First-principles data

According to LAK with a full core hole on r2SCAN geometries, an O atom (neighbours Zn at 2.08 Å (which has 4 O), In at 2.14 Å (5 O), In at 2.15 Å (5 O), In at 2.28 Å (6 O); 2.69 Å from the defect) at an O vacancy (charge 0; the missing O was bonded to 2 In and 2 Zn; nearest metals In at 1.4 Å, Zn at 1.8 Å, Zn at 2.6 Å, In at 2.6 Å and Zn at 3.1 Å) in non-crystalline In–Ga–Zn oxide with [In]:[Ga]:[Zn] = 5:1:3 (1 eV line broadening, absolute energy scale set by the measured peak of ZnO) (remark: such values missed their lab check; a learned potential made the glass) has an onset of the O K-edge absorption (where the cross-section reaches 0.25 Mb) of 531.47 eV, a centroid of the O K-edge absorption (over 528 to 548 eV) of 538.06 eV, a peak energy of the O K-edge absorption (1st of 3 peaks) of 533.4 eV, a peak energy of the O K-edge absorption (2nd of 3 peaks) of 535.7 eV and a peak energy of the O K-edge absorption (3rd of 3 peaks) of 539.7 eV.